Calculated properties

At the r²SCAN+rVV10 level, one NH3 molecule on free-standing graphene with a six-atom hole (one ring) whose 6 rim atoms are replaced by N (in its physisorption well) shows a maximum displacement magnitude u_max among sheet atoms of 0.02 Å and a total spin moment M_s of 0.00 Bohr magnetons.
According to r²SCAN+rVV10, one H2 molecule on free-standing monolayer 1H-MoS2 with O in place of one S of the upper face (in its physisorption well on the upper side) has a maximum displacement magnitude u_max among sheet atoms of 0.01 Å and a total spin moment M_s of 0.00 Bohr magnetons.